crystal & system & theory & remark & shift in the cell's outward dipole moment in the adsorbed-product state, referenced to the surface before the step [e Å] \\
\hline
NH2-terminated α-cristobalite SiO2(101) at 4.9 NH2 nm⁻² & etch step (*O)2Si(OH)2 + H2O(g) → (*O)Si(OH)3 + *OH (H2O breaking the Si-O back bond; once the site has reacted with 1 H2O), 1.63 nm² surface cell & r²SCAN+rVV10 & the surface is metastable, as it has a lower form & 0.08 \\